r2SCAN+rVV10 with HSE06 band edges predicts that a barium atom occupying an arsenic lattice site (Ba_{As}) in arsenic triselenide (#12) (at the 4i position with 6 Se nearest neighbours, average bond length 2.68 Å, under the growth conditions giving the lowest formation energy, Δμ(Ba) = -5.18 eV, Δμ(As) = -0.31 eV vs. the elemental references) (remark: not converged with the cell's size; not checked against measurements) has a ΔEf(q = +1) with the Fermi energy at the VBM of 1.82 eV, a ΔEf(q = -1) with the Fermi energy at the VBM of 2.25 eV and a defect formation enthalpy with the Fermi energy at midgap of 1.72 eV.
r2SCAN with HSE06 band edges predicts that a rhenium atom occupying a zinc lattice site (Re_{Zn}) in Zn4SeS3 (#215) (ordered alloy, Re and Zn chemical potentials of 0 and 0 eV, respectively, referenced to the pure elements) (remark: an unsure finite-size correction; not checked against measurements) has a ΔEf(q = +3) with the Fermi energy at the VBM of 1.74 eV.
r2SCAN+rVV10 with HSE06 band edges gives an interstitial manganese atom (Mn_{i}) in 2H-molybdenum ditelluride (dopant-favourable growth limit, μ_Mn − μ_Mn(elemental) = -0.9 eV) (remark: a lower state may be missing; not checked against measurements) a ΔEf(q = +1) with the Fermi energy at the VBM of 1.68 eV, a ΔEf(q = 0) with the Fermi energy at the VBM of 1.79 eV, a ΔEf(q = -1) with the Fermi energy at the VBM of 2.99 eV and a defect formation enthalpy with the Fermi energy at midgap of 1.79 eV.
r2SCAN+rVV10 with HSE06 band edges predicts that an interstitial titanium atom (Ti_{i}) in CdMg3Te4 (#215) (ordered alloy, under the most favorable growth conditions for the defect, Δμ_Ti = -0.69 eV relative to the elemental phase) (remark: a lower state may be missing; the defect may not keep this charge in a larger cell; an unsure finite-size correction; not checked against measurements) has a ΔEf(q = +4) with the Fermi energy at the VBM of -0.84 eV.
r2SCAN+rVV10 with HSE06 band edges predicts that interstitial Al in zinc-blende CdTe (F-43m) (in the growth that favours it most, with chemical potentials relative to the elements of 0 eV for Al) (remark: a lower state may be missing; the guest may have taken a host atom's site; not checked against measurements) has a ΔEf(q = +2) with the Fermi energy at the VBM of 0.13 eV, a ΔEf(q = +1) with the Fermi energy at the VBM of 0.93 eV and a defect formation enthalpy with the Fermi energy at midgap of 1.71 eV.
r2SCAN with HSE06 band edges + a polaron self-interaction correction predicts that a zirconium atom occupying a dysprosium lattice site (Zr_{Dy}) in dysprosium oxide (#206) (site 8a, first shell 6 × O at 2.28 Å on average, in the dopant's best-case growth limit, with Zr at -0.18 eV and Dy at -1.01 eV versus their elemental reference phases) (remark: the guest's 4f shell is frozen; not checked against measurements) has a ΔEf(q = 0) with the Fermi energy at the VBM of 0.31 eV.
r2SCAN with HSE06 band edges predicts that an interstitial platinum atom (Pt_{i}) in Zn7MgSe8 (#216) (ordered alloy, under the most favorable growth conditions for the defect, Δμ_Pt = -0.18 eV relative to the elemental phase) (remark: a lower state may be missing; an unsure finite-size correction; not checked against measurements) has a ΔEf(q = +3) with the Fermi energy at the VBM of 1.90 eV.
r2SCAN with HSE06 band edges gives a silver atom occupying a lanthanum lattice site (Ag_{La}) in bixbyite lanthanum oxide (24d site, 6 oxygen neighbours, average distance 2.45 Å, growth conditions that minimize the formation energy, with silver at 0 eV and lanthanum at -7.53 eV relative to the pure elements) (remark: an unsure finite-size correction; not checked against measurements) a ΔEf(q = -4) with the Fermi energy at the VBM of 15.59 eV.
r2SCAN with HSE06 band edges + a polaron self-interaction correction predicts that a strontium atom occupying an yttrium lattice site (Sr_{Y}) in YAG (YAG) (under the most favourable growth conditions for the dopant, Δμ_Sr = -5.14 eV and Δμ_Y = -8.05 eV relative to the elemental phases) (remark: not checked against measurements) has a ΔEf(q = 0) with the Fermi energy at the VBM of 1.99 eV.
r2SCAN+rVV10 with HSE06 band edges gives a barium atom occupying a molybdenum lattice site (Ba_{Mo}) in 2H-molybdenum diselenide (under the most favourable growth conditions for the dopant, Δμ_Ba = -4.64 eV and Δμ_Mo = -1.99 eV relative to the elemental phases) (remark: the defect may not keep this charge in a larger cell; not checked against measurements) a ΔEf(q = +2) with the Fermi energy at the VBM of 7.53 eV.
r2SCAN with HSE06 band edges predicts that a silver atom occupying a silicon lattice site (Ag_{Si}) in α-quartz silica (#154) (under the most favourable growth conditions for the dopant, Δμ_Ag = 0 eV and Δμ_Si = -6.86 eV relative to the elemental phases) (remark: not converged with the cell's size; an unsure finite-size correction; not checked against measurements) has a ΔEf(q = +3) with the Fermi energy at the VBM of 3.24 eV.
r2SCAN with HSE06 band edges gives interstitial Au in beta-MoSi2 (P6222) (in the growth that favours it most, with chemical potentials relative to the elements of 0 eV for Au) (remark: an unsure finite-size correction; a lower state may be missing; not checked against measurements) a ΔEf(q = +1) with the Fermi energy at the VBM of 6.27 eV, a ΔEf(q = -1) with the Fermi energy at the VBM of 7.19 eV and a defect formation enthalpy with the Fermi energy at midgap of 6.54 eV.
HSE06 hybrid DFT gives a silicon atom occupying an oxygen lattice site (Si_{O}) in rhombohedral lanthanum aluminate (#167) (Δμi = 0 for all elements, relative to the elemental phases) (remark: not converged with the cell's size; not checked against measurements) a ΔEf(q = -2) with the Fermi energy at the VBM of 20.71 eV.